First-principles data

Formula  Symmetry  Case  Functional  Remark  Surface energy [J/m2]
Y3BiO6 (21-34) surface  #148  -  r2SCAN  -  0.95
SrPd2In5 (121) surface  #71  -  r2SCAN  -  0.75
VRh2Be  Fm-3m  (111) surface  r2SCAN  -  2.38
Ba3Pb2MgO8  Pm  (012) surface  r2SCAN  -  0.67
Cd2V2O7  Fd-3m  (110) surface  r2SCAN  perhaps lowered by a distortion  0.88
Pb2CdTeO6 (31-1) surface  #15  -  r²SCAN+rVV10  -  0.95
ZrTi2O6  P1  (113) surface  r2SCAN  -  1.18
Bi2MgTiO6  R3  (01-12) surface  r²SCAN+rVV10  -  0.91